SiC (space group F-43m, No. 216), interstitial Cu at the (111) extrinsic stacking fault, net charge +1 e by r²SCAN => Bader charge of Cu (on the lowest site in or beside the fault) 0.32 e, distance from Cu to its nearest atom (on the lowest site in or beside the fault) 1.964 Å, Bader charge of Cu (far from the fault) 0.32 e, distance from Cu to its nearest atom (far from the fault) 1.968 Å
interstitial Cu in amorphous SnO2, charge state +1, averaged over cells by r²SCAN (remark: a learned potential made the glass) => Bader charge of Cu (at the transition state of migration) 0.71 e, net spin moment (at the transition state of migration) 0 μB, distance from Cu to its nearest atom (at the transition state of migration) 1.81 Å, strain energy of the glass (at the transition state of migration) 2.04 eV
bare Cu(111), surface Cu atom (bonded to 9 Cu, and to O of the adsorbate; level with the adsorbate-free surface's top heavy atom; one of 5 alike) beside reacted H2O2 (split into 2 × OH (on Cu)), coverage 1.14 per nm² by r²SCAN on r²SCAN+rVV10 geometries (remark: other products may be lower) => Bader charge of Cu (ground state) 0.20 e, Bader charge of Cu (with the core hole, counting its charge) 0.69 e, range of the initial-state Cu 2p3/2 shifts over the like atoms (highest less lowest) 0.23 eV
lone copper adatom on suspended monolayer 1H-WS2 with one W and three of its coordinating S atoms missing, cut from the upper surface, landing site for approach from below by r²SCAN+rVV10 => Bader charge of Cu 0.41 e, Hirshfeld moment of Cu 0.05 μB, net spin moment 1 μB, shortest Cu-S distance 2.18 Å, shortest Cu-W distance 2.90 Å
tantalum nitride Ta4N5 (space group I4/m, No. 87), copper-on-nitrogen substitution (Cu(N)), most stable of the symmetry-inequivalent sites by r²SCAN => Bader charge of Cu 0.04 e, magnetic moment of Cu 0.0 μB, relaxation volume 2.6 Å³, shortest Cu-N distance 2.26 Å, shortest Cu-Ta distance 2.62 Å
interstitial Cu in amorphous Y2Si2O7, charge state 0, averaged over cells by r²SCAN (remark: a learned potential made the glass) => Bader charge of Cu (at the start of migration) 0.12 e, net spin moment (at the start of migration) 1 μB, distance from Cu to its nearest atom (at the start of migration) 1.98 Å, strain energy of the glass (at the start of migration) 0.83 eV
tantalum silicide TaSi2 (space group P6222, No. 180), copper on the tantalum sublattice at the (0001) stacking fault, R = 1/6[2-1-10] by r²SCAN => Bader charge of Cu (on the site nearest the fault plane) -0.07 e, distance from Cu to its nearest atom (on the site nearest the fault plane) 2.375 Å, Bader charge of Cu (far from the fault) 0.00 e, distance from Cu to its nearest atom (far from the fault) 2.428 Å, relaxation volume (far from the fault) -1.0 Å³
an extra Cu atom in amorphous SiO2 of ordinary density, built by bond switching, charge 0, mean over cells by r²SCAN (remark: the glass is a bond-switching model) => Bader charge of Cu (at the start of migration) 0.11 e, net spin moment (at the start of migration) 1 μB, distance from Cu to its nearest atom (at the start of migration) 2.22 Å, strain energy of the glass (at the start of migration) 0.06 eV
VN (space group P-6m2), Cu migration by the vacancy mechanism, on V's site, paired with a vacancy of V by r²SCAN (remark: a structure wasn't relaxed in its final electronic state) => Bader charge of Cu (in the lowest state) 0.70 e, magnetic moment of Cu (in the lowest state) 0.0 μB, relaxation volume (in the lowest state) -0.8 Å³, shortest Cu-N distance (in the lowest state) 2.11 Å, shortest Cu-V distance (in the lowest state) 2.59 Å
titanium tantalum nitride TiTaN2 (space group I41/amd, No. 141), copper-on-tantalum substitution (Cu(Ta)), ordered phase of the alloy by r²SCAN => Bader charge of Cu 0.73 e, magnetic moment of Cu 0.0 μB, relaxation volume 0.3 Å³, shortest Cu-N distance 2.08 Å
interstitial Cu in amorphous W2N, inserted into the largest voids, then relaxed, average over sites by r²SCAN (remark: a learned potential made the glass) => Bader charge of Cu (at the easiest hop's saddle) 0.25 e, Bader volume of Cu (at the easiest hop's saddle) 11.6 Å³, magnetic moment of Cu (at the easiest hop's saddle) 0.0 μB, distance from Cu to its nearest atom (at the easiest hop's saddle) 2.04 Å
Ru (space group P63/mmc, No. 194), Ru-site Cu at the energy barrier top for 1/3[1-100] shear on (0001) by r²SCAN => Bader charge of Cu (on the site nearest the fault plane) 0.06 e, distance from Cu to its nearest atom (on the site nearest the fault plane) 2.627 Å, Bader charge of Cu (far from the fault) 0.07 e, distance from Cu to its nearest atom (far from the fault) 2.653 Å, relaxation volume (far from the fault) -1.3 Å³